## interstitial oxygen near the 4H-SiC(11̄00)/SiO₂ interface, 0.1 Å from interface 2 on the a-SiO₂ side, q = +2: 1 C + 2 Si neighbours, q = -2: 2 Si neighbours
DFT-HSE06 results
remark: one site in one model; this method missed its lab check
E_vert(+2 → +1) − EV in 4H-SiC: 1.32 eV
relaxation energy after the vertical transition from charge +2 to +1: 1.05 eV
mass-weighted distortion ΔQ (+2/+1): 1.7 amu^½ Å